formula & symmetry & system & observed & theory & remark & result \\
\hline
Cd₂AsBr & P3m1, trigonal & (0001) in-plane biaxial strain of +1%, no out-of-plane cell relaxation & - & PBE & - & energy relative to the unstrained cell 1.577 meV/atom; mean in-plane stress, positive in tension 0.778 GPa \\
AgCu2Br3 & I-4m2 & - & - & GFN1-xTB (tight binding) & - & electron effective mass 0.46 electron masses \\
PbSi11 & P3m1 & - & - & GFN1-xTB (tight binding) & - & volume 23.4 Å³ per atom \\
Hg2SSe & P3m1 & - & - & PBEsol & doubtful & formation energy -0.18 eV per atom \\
TaCu & P6$_3$/mmc & - & - & PBE & - & lattice constant a 4.032 Å; lattice constant c 4.687 Å; density 12.31 g/cm³; mean distance to the nearest neighbour 2.475 Å; shortest distance from Cu to another atom 2.343 Å \\
Rb$_2$CrI$_6$O$_{18}$ & P$\bar{1}$ & - & - & PBE+U & - & largest spin moment on one atom 2.170 μB \\
InAlN2 & Cm & - & Al0.5In0.5N (alloy, wurtzite, P63mc): optical gap = 2.56 eV (film, sputtered on sapphire, degenerate n-type 10^20-10^21 cm-3, Burstein-Moss shifted) & revTPSS & - & computed band gap 1.04 eV \\
CuCrTiS$_4$ & Imma & +0.5% (100) biaxial strain & - & r2SCAN & - & magnetic moment 0.43 μB per atom \\